First-principles data

compound & space group & case & functional & remark & energy of formation [eV] \\
\hline
trigonal Au$_7$In$_6$Sb$_2$ & #164 & neutral oxygen in an interstitial position, pure-element reservoirs, 45-atom supercell & HSE06 hybrid DFT & doubtful: it includes the strain energy of another functional's geometry & -1.09 \\
rhombohedral InGaPAs & #160 & neutral gallium-site vacancy (site 4 of 4), pure-element reservoirs, 48-atom supercell & DFT (PBEsol) & doubtful & 3.41 \\
tetragonal SrRu$_2$SiP & #107 & neutral phosphorus antisite on the ruthenium site, pure-element reservoirs, 25-atom supercell & MACE-MPA-0 (machine-learned potential) & - & 2.39 \\
triclinic Au$_5$Ag$_4$Zn$_4$ & #2 & neutral zinc-site vacancy, pure-element reservoirs, 26-atom supercell & r2SCAN meta-GGA & - & 0.69 \\
PdNi3Au3In3 & P3m1 & neutral Au vacancy (next to 3 Au, 3 In and 5 Ni), 30-atom cell, from the pure elements & r²SCAN+rVV10 & doubtful: it includes the strain energy of another functional's geometry & 1.85 \\
CsMnCl3 & Pm-3m & neutral H interstitial, 30-atom cell, from the pure elements & r²SCAN+rVV10 & doubtful: it includes the strain energy of another functional's geometry & 2.02 \\
W2B3 & Imm2 & neutral W vacancy (8-fold site), 25-atom cell, B-rich & SevenNet-l3i5 (machine-learned potential) & - & 1.74 \\
hexagonal Zr$_4$GaGeC$_2$ & #187 & neutral carbon-site vacancy, pure-element reservoirs, 32-atom supercell & r²SCAN+SOC & doubtful: it includes the strain energy of another functional's geometry & 3.43 \\
rhombohedral Ga$_8$P$_5$Sb$_3$ & #146 & neutral gallium-site vacancy (next to 2 P and 2 Sb), pure-element reservoirs, 32-atom supercell & TM & doubtful: it includes the strain energy of another functional's geometry & 1.77 \\
rhombohedral ScZrPSe & #160 & neutral selenium interstitial, pure-element reservoirs, 52-atom supercell & DFT (PBEsol) & - & 2.90 \\
orthorhombic PbZrO$_3$ & #74 & neutral oxygen interstitial, pure-element reservoirs, 30-atom supercell & DFT (PBEsol) & - & 2.74 \\
Pt2AgS3 & P-3m1 & neutral Pt-on-Ag antisite, 36-atom cell, from the pure elements & SCAN & doubtful: it includes the strain energy of another functional's geometry & 1.49 \\
tetragonal Mn$_2$NiGe & #123 & neutral hydrogen in an interstitial position, pure-element reservoirs, 32-atom supercell & BEEF-vdW & doubtful: it includes the strain energy of another functional's geometry & -0.21 \\
monoclinic Ta$_6$Nb$_5$ & #12 & neutral niobium-site vacancy (next to 3 Nb and 5 Ta), tantalum-rich, 33 atoms/cell & r2SCAN meta-GGA & - & 3.10 \\
Ba3ZrTa2O9 & P4/mmm & neutral O vacancy (site 3 of 4), 30-atom cell, from the pure elements & DFT (PBEsol) & - & 6.75 \\
Ga3AlAsSb3 & P1 & neutral Al vacancy, 32-atom cell, from the pure elements & DFT (PBEsol) & - & 1.95 \\